1. single-layer NbOI$_2$ sheet with the NbOI$_2$-type lattice, at -2% strain along the metal-oxygen chain axis with the other axis held, relaxed from a polar start: DFT (PBEsol) (remark: the same calculation in r2SCAN+rVV10 missed its lab check; it has no polar well) polar displacement of the metals along the metal-oxygen chain axis 0.000 Å
2. initially bare amorphous Al2O3, after adsorbing 2.7 HCl per nm², reaction HCl(g) → HCl(surface, split or whole), 1.11 nm² cell: RPBE//r²SCAN+rVV10 (remark: not checked against measurements; a rebuilt layer, which a real surface needn't reach; one patch of a glass that a learned potential made) mean reaction energy between zero coverage and this coverage -1.48 eV, avg. reaction energy, initial coverage 0.9 nm⁻², final coverage as stated -1.19 eV
3. H$_2$(ads) → 2 H(ads) on Ru(0001) covered with 5.9 C$_2$H$_5$ nm⁻², 1.02 nm² surface supercell: harmonic transition-state theory on RPBE//rev-vdW-DF2 (remark: getting through the layer probably has a higher barrier; no saddle, as the path falls straight to the products) log10 of the reverse rate constant in s⁻¹ at 300 °C, per site at unit coverages 4.6, log10 of the reactive sticking coefficient at 300 °C, neglecting site blocking by the layer -2.8
4. gas-phase DEA reaction CCl$_2$BrI + e⁻ → CClBrI + Cl⁻: ωB97M-V//ωB97X-D3(BJ) (remark: not checked against measurements) thermodynamic energy threshold E$_{thr}$ at 0 K -0.68 eV
5. gaseous THF, name: tetrahydrofuran: ωB97X-D3(BJ) lowest net charge of one CH$_2$ group from Hirshfeld population analysis 0.01 e, maximum Hirshfeld partial charge among the CH$_2$ groups 0.08 e, Hirshfeld charge of the oxygen atom -0.20 e
6. single gas-phase pair of neutral As and La atoms, lowest-energy state found, zero impact parameter, as a function of c.m. collision energy: scalar-relativistic CCSD(T) (remark: not checked against measurements) r$_{min}$(E = 1000 eV) 0.677 Å, r$_{min}$(E = 3000 eV) 0.4767 Å
7. gaseous SeO2Br, name: bromodioxoselenium: ωB97X-D3(BJ) Hirshfeld charge of the selenium atom 0.59 e, Hirshfeld charge on each O atom -0.28 e, Hirshfeld charge of the bromine atom -0.02 e, spin population (Hirshfeld) of the selenium atom 0.25, Hirshfeld ρ$_s$ per O atom 0.26, spin population (Hirshfeld) of the bromine atom 0.23
8. (101)-oriented α-cristobalite SiO$_2$ with a single-silanol surface concentration of 4.9 × 10¹⁴ cm⁻², O atom (in C6H20Hf2N3O3; bonded to H and 2 Hf) of the adsorbed product of the step Hf-O-H* + Hf(NMe2)4 → Hf-O-Hf(NMe2)3* + HNMe2 (earlier: HfCl4 binds at O-H and loses Cl as HCl, then H2O replaces the grafted group's Cl with OH, releasing HCl (three times)), adsorbate coverage of 0.61 per nm²: r²SCAN ΔSCF on r²SCAN+rVV10 geometries (remark: not checked against measurements; the product may have lower forms) O 1s binding energy shift relative to O bonded to 2 H in gas-phase H$_2$O -2.14 eV, O 1s BE shift, initial-state part (reference: O bonded to 2 H in gas-phase H$_2$O) 0.58 eV, final-state effect on the O 1s core-electron binding energy shift from O bonded to 2 H in gaseous H$_2$O -2.72 eV
9. OH/H-terminated Si(100)-(2×1), one OH and one H per dimer, with the OH groups all on one side of the row, etch step (*Si)2(*SiH)Si(OH) + HF(g) → (*Si)2(*SiH)SiF + H2O(g) (HF replacing OH), surface unit cell of 1.18 nm²: RPBE//r²SCAN+rVV10 (remark: r2SCAN+rVV10 missed its lab check on barriers) ΔE‡ relative to the adsorbed state 1.01 eV, apparent activation barrier relative to the separated reactants 0.57 eV, reverse reaction barrier with the products still adsorbed 0.98 eV
10. OZn, Nb-on-Zn substitution (Nb$_{Zn}$), atoms exchanged with reservoirs of the pure elements: rev-vdW-DF2 with HSE06 band edges (remark: an unsure finite-size correction; not checked against measurements) ΔH$_f$ (E$_F$ = E$_{VBM}$ + E$_g$/2) -3.23 eV, lowest-formation-energy charge state at midgap 3 e
11. β-Si$_3$N$_4$(0001) with 6.0 × 10¹⁴ NH$_2$/cm² and 6.0 × 10¹⁴ NH/cm², etch step (*N)2(*NH)GeF + HCl(g) → (*N)2GeClF···*NH2 (HCl adding across the Ge-N back bond (to *NH); Ge in place of the reacting Si atom), 1.50 nm² supercell: r²SCAN+rVV10 (remark: not checked against measurements; a proton is already shared or passed in the adsorbed state) E$_{ads}$ of the reactant (negative if bound) -1.03 eV
12. monoclinic (P21/c) ZrO2 with La on 12.5% of the cation sites, Ge on 6.25% of the cation sites and compensating vacancies on 3.12% of the O sites, stress-free, one quasi-random Zr26La4Ge2O62 cell: DFT (PBEsol) (remark: not checked against measurements) minimum pseudocubic lattice parameter 5.208 Å, second-longest pseudocubic lattice parameter 5.244 Å, pseudocubic long-axis length 5.311 Å
13. bare W(110), reaction Ta(NtBu)(NMe2)3 → Ta(NtBu)(NMe2)2* + NMe2* (Ta(NtBu)(NMe2)3 = (tert-butylimido)tris(dimethylamido)tantalum) at a full inhibitor layer of (dimethylamino)trimethylsilane (bound by SiMe3(NMe2) → SiC5H14N* + ½ H2; 2.0 per nm²), 1.48 nm² cell, gas at 10 Pa: transition-state theory on optB88-vdW//r²SCAN+rVV10 (remark: not checked against measurements; the inhibitors move aside, over an unknown barrier; with estimated vibrations) common logarithm of the forward reaction rate coefficient (per second, from the adsorbed state) at 250 °C -16.4
14. GaN(0001) surface precovered with 3/4 ML OH and 1/4 ML H$_2$O atop Ga, with 1.9 HCl per nm² then adsorbed, surface unit cell of 1.05 nm²: rev-vdW-DF2//r²SCAN+rVV10 (remark: a rebuilt layer, which a real surface needn't reach; the polar slab has an unscreened field; the starting surface has a lower form) surface-modification-induced change in vacuum level relative to the electrostatic potential at the slab center 0.55 eV
15. gas-phase reaction AsCl2(NiPr2) → AsCl2 + NiPr2: a collision-limit estimate on r²SCAN-D4//PBE0-D3(BJ) (remark: not checked against measurements) upper limit of log10 k∞ (k∞ in s⁻¹) at 200 °C -4.4, upper limit of log10 k∞ (k∞ in s⁻¹) at 300 °C -0.1, upper limit of log10 k∞ (k∞ in s⁻¹) at 400 °C 2.9
16. ligand-exchange equilibrium [TaO(OH)$_3$(H$_2$O)$_2$] + HNO$_2$ ⇌ [Ta(NO$_2$)(OH)$_4$(H$_2$O)] + H$_2$O in water, ligand, in any protonation state: nitrite: PBE0-D3(BJ)/SMD//B3LYP-D4 with no outer waters (remark: not checked against measurements, and ωB97M-V/SMD's mean absolute error on binding constants is 8.1 log units) log K$_{eq}$ at 25 °C 4.7
17. free-standing (011) slab of nonpolar orthorhombic (Pbcn) ZrO$_2$ with 7 cation layers, indices based on a 5.0 × 5.6 × 5.2 Å unit cell, bare surfaces: HSE06 on r²SCAN+rVV10 geometries (remark: not checked against measurements) energy of the parent bulk crystal relative to the bulk monoclinic (P21/c) phase 112.1 meV per cation
18. Ga$_2$O$_3$ (bulk) in C2/m, etch reaction 1/2 Ga2O3(s) + 3 HCl(g) + 2 CO(g) → GaCl3(CO)2(g) + 1.5 H2O(g): HSE06-D3(BJ)//r²SCAN+rVV10 (remark: only r2SCAN+rVV10 has a lab check's verdict) energy of the overall reaction per atom removed -0.65 eV
19. YZn$_5$ in P6/mmm, hexagonal, r2SCAN-relaxed structure: HSE06 + Boltzmann transport with a constant mean free path (remark: the same calculation in r2SCAN missed its lab check) apparent carrier concentration from the magnitude of the mean Hall coefficient at 295 K 3.00 ×10²² cm⁻³, carrier Hall mobility normalised to a mean free path of 1 nm at 295 K 1.48 cm2/V·s
20. Cu in Fm-3m, cubic, freestanding 1.86 nm (111) film, [1-21] transport, 9 ML slab, 300 K: r2SCAN meta-GGA (remark: not checked against measurements) ballistic conductance divided by width (G$_b$/W) 26.4 G₀/nm, specific ballistic conductance G$_b$/A 1.10 ×10¹⁵ S/m², bulk-normalized ballistic conductance per area 0.976, fraction of bulk conductivity at the same constant scattering time 0.949
21. amorphous Ga-Zn oxide (Ga:Zn = 1:1), O atom (neighbours Ga at 1.83 Å (which has 3 O), Ga at 1.86 Å (4 O), Zn at 2.18 Å (4 O); 2.8 Å from the defect) at an O vacancy (charge +1; the missing O was bonded to 1 Ga and 2 Zn; nearest metals Zn at 1.7 Å, Ga at 1.9 Å, Zn at 2.1 Å, Ga at 3.1 Å and Ga at 3.4 Å): HSE06 on r²SCAN geometries (remark: not checked against measurements; a learned potential made the glass; this form is never the stable one in HSE06) ¹⁷O Fermi contact term -34.8 MHz, principal value of A(¹⁷O) with the smallest magnitude -19.0 MHz, intermediate-magnitude ¹⁷O A-tensor principal component -19.6 MHz, ¹⁷O hyperfine coupling A$_{zz}$ (largest-magnitude principal value) -65.6 MHz
22. wurtzite GaN co-doped with Sr (4.17% of cation sites) and Ti (4.17% of cation sites), 0 GPa, Ga$_{44}$Sr$_2$Ti$_2$N$_{48}$ quasirandom supercell, single configuration: DFT-LDA (remark: not checked against measurements) κ$_⊥$ (static, perpendicular to c, fixed strain) 10.46, ε$_{zz}$ (static, z ∥ c) at constant strain 11.74
23. oxygen vacancy (V_O) in amorphous indium gallium zinc oxide with In:Ga:Zn = 1:1:2, model 4 (162 atoms/cell), Fermi level at E$_C$, reservoir ½O$_2$: HSE06 hybrid DFT (remark: a learned potential made the glass; not checked against measurements; corrected for the glass's own relaxation) combined formation (lowest) and long-range migration energy, E$_f$ + E$_b$, in the +2 charge state 3.60 eV
24. gaseous MoMe3, name: trimethylmolybdenum: r²SCAN-D4//ωB97X-D3(BJ) (remark: not checked against measurements; a ground state's spin is unsure) adiabatic EA 0.15 eV, vertical detachment energy of the anion 1.10 eV
25. amorphous ternary oxide containing indium and gallium in a mole ratio of 1 to 1, O atom (bonded to 2 In and 2 Ga at 1.88 to 2.31 Å), sample 2, generated by quenching, no defect introduced: HSE06 on r²SCAN geometries (remark: such values missed their lab check; a learned potential made the glass) ¹⁷O QCC (C_Q) -2.91 MHz
26. the gas-phase protolysis GeH4 + HI → GeH3I + H2: transition-state theory with Eckart tunneling on ωB97M-V//ωB97X-D3(BJ) (remark: this method missed its lab check on rates) log10 of the fraction of collisions leading to reaction at 100 °C (high-pressure limit) -25.8, log10 of the fraction of collisions leading to reaction at 200 °C (high-pressure limit) -20.9, log10 of the fraction of collisions leading to reaction at 300 °C (high-pressure limit) -17.6, log10 of the fraction of collisions leading to reaction at 400 °C (high-pressure limit) -15.2
27. bare RuAl(110), surface Ru atom (bonded to 6 Al and 4 Ru, and to F of the adsorbate; 0.1 Å above the adsorbate-free surface's top heavy atom) beside reacted SiMe3F (split into C2H6FSi (on Ru) and CH3 (on Ru)), coverage 1.00 per nm²: r²SCAN ΔSCF on r²SCAN+rVV10 geometries (remark: its lab check passed, but had no case like this; its calibration, in a metal, may not carry over; other products may be lower) ruthenium 3d5/2 electron binding energy below the Fermi level after calibration against a single experimental peak 278.72 eV
28. Re at the [1-10] Σ19 (116) symmetric tilt grain boundary in bcc Mo, solute replacing Mo at 2.3 Å from the GB plane, coverage of 1 atom per 0.61 nm²: r2SCAN meta-GGA (remark: this method missed its lab check) segregation energy relative to a substitutional site in bulk Mo (negative = favorable segregation) -0.15 eV
29. wurtzite GaN co-doped with Mg (4.17% of cation sites) and Zr (4.17% of cation sites), zero stress, one Ga$_{44}$Mg$_2$Zr$_2$N$_{48}$ special quasirandom structure (SQS), single-domain: r²SCAN+rVV10 (remark: not checked against measurements) piezoelectric tensor component e$_{33}$ 0.97 C m⁻², piezoelectric tensor component e$_{31}$ -0.46 C m⁻², piezoelectric tensor component e$_{15}$ -0.31 C m⁻², e$_{31}$,f -0.74 C m⁻²
30. Cu2O(100) with 5.6 bridging OH per nm² (a model of copper's native oxide), reaction O-H* + Hf(NMe2)4 → O-Hf(NMe2)3* + HNMe2 (Hf(NMe2)4 = tetrakis(dimethylamido)hafnium) at a full inhibitor layer of bis(dimethylamino)dimethylsilane (bound by SiMe2(NMe2)2 + H* → SiC4H12N* + C2H7N; 1.4 per nm²), less one molecule per cell,, 1.43 nm² cell, gas at 10 Pa: transition-state theory on HSE06-D3(BJ)//r²SCAN+rVV10 (remark: not checked against measurements; an unconfirmed saddle; with estimated vibrations) Arrhenius activation energy of the reaction from the adsorbed state at 250 °C 0.14 eV, common logarithm of the forward reaction rate coefficient (per second, from the adsorbed state) at 250 °C 11.7, log10(k$_{rev}$/s⁻¹) at 250 °C 5.0, log10 of the reactive sticking coefficient at 250 °C 0.0
31. a-In–Ga–Zn–O with cation ratio In:Ga:Zn = 4:1:1, Ga atom (bonded to 5 O; 3.85 Å from the defect) at interstitial H (charge -1; as H on metal; nearest metals In at 1.9 Å, In at 2.2 Å, In at 2.5 Å, In at 2.6 Å and Zn at 3.2 Å): r2SCAN meta-GGA (remark: such values missed their lab check; a learned potential made the glass; usually not the lowest form at this charge; includes a lasting rearrangement of the glass) C_Q (e²qQ/h) of ⁷¹Ga 8.1 MHz, quadrupolar asymmetry 0.81
32. low-density amorphous InGaZnO$_4$ (5.53 g/cm³), In atom (bonded to 4 O; to 5 O without the defect; 2.59 Å from the defect) at an O vacancy holding two H (charge +2; as one H on metal and a hydroxyl; the missing O was bonded to 3 In and 1 Ga; nearest metals Ga at 1.9 Å, In at 2.3 Å, In at 2.4 Å, In at 2.6 Å and In at 3.5 Å): HSE06 on r²SCAN geometries (remark: such values missed their lab check, which had only other elements; a learned potential made the glass; includes a lasting rearrangement of the glass) indium-115 quadrupolar coupling C_Q -260 MHz